DFT results

1. hydroxylated monoclinic HfO2(-111) slab carrying 2.3 terminal OH groups, 2.3 bridging OH groups and 2.3 H2O molecules per square nanometer of surface, surface O atom (bonded to 2 H and Hf; donating an H bond to O; 0.2 Å below the adsorbate-free surface's top heavy atom) beside intact adsorbed MoO2Cl2, surface concentration Γ = 0.76 nm⁻²: PBEsol ΔSCF on r2SCAN+rVV10 geometries (remark: its lab check passed, but had no case like this; a bond of the surface opens) core-level O 1s binding energy (from the vacuum level of the adsorbate-free surface, calibrated to one measured line) 538.31 eV, core-level O 1s binding-energy shift (relative to the substrate's own line) 3.43 eV